Computed values

Q: What does r²SCAN give for monoclinic yttrium oxytungstate?
A: The shear modulus is 79 GPa and the Young's modulus (Y) is 205 GPa.

Task: estimate the r2SCAN+U result for Li4Cr3Ti3Nb2O16 in Cm, monoclinic.
Answer: shear modulus 75 GPa and Young's modulus (Y) 194 GPa

Task: estimate the r2SCAN+U result for AgZn7Ni8O16 in R-3m, rhombohedral.
Answer: shear modulus 65 GPa and Young's modulus (Y) 175 GPa

Q: What does r²SCAN give for Ti3Pd2 in P4/mmm, tetragonal?
A: The shear modulus is 56 GPa and the Young's modulus (Y) is 149 GPa.

Task: estimate the r²SCAN result for Ba2YFe3O8 in P4/mmm, tetragonal.
Answer: shear modulus 73 GPa and Young's modulus (Y) 188 GPa

Q: What does r²SCAN give for W5Al in Cmmm, orthorhombic?
A: The shear modulus is 120 GPa and the Young's modulus (Y) is 314 GPa.

Q: What does r2SCAN+rVV10 give for HfCuSi2 in P4/nmm?
A: The shear modulus is 96 GPa and the Young's modulus (Y) is 237 GPa.

Q: What does r²SCAN give for Dy2Er3S7 in C2/m, monoclinic?
A: The shear modulus is 45 GPa and the Young's modulus (Y) is 114 GPa.

Q: What does r²SCAN give for Sr8Bi5I in I-4, tetragonal?
A: The shear modulus is 18 GPa and the Young's modulus (Y) is 45 GPa.

Q: What does r²SCAN give for Sr2Mg7 in R-3m, rhombohedral?
A: The shear modulus is 21 GPa and the Young's modulus (Y) is 51 GPa.

Q: What does r²SCAN give for Ni3Pt4 in I4/mmm, tetragonal?
A: The shear modulus is 101 GPa and the Young's modulus (Y) is 266 GPa.

Q: What does r²SCAN give for MgIn3Ru4O16 in P2?
A: The shear modulus is 74 GPa and the Young's modulus (Y) is 196 GPa.

Task: estimate the r²SCAN result for V2O3(SeO4)2 in P21/c, monoclinic.
Answer: shear modulus 20 GPa and Young's modulus (Y) 51 GPa

Task: estimate the r²SCAN result for PrTa2N4 in Cmcm, orthorhombic.
Answer: shear modulus 153 GPa and Young's modulus (Y) 384 GPa

Task: estimate the r2SCAN+U result for braunite (Mn7SiO12).
Answer: shear modulus 66 GPa and Young's modulus (Y) 178 GPa

Task: estimate the r2SCAN+rVV10 result for Zn3Al2Se6 in R3, rhombohedral.
Answer: shear modulus 26 GPa and Young's modulus (Y) 67 GPa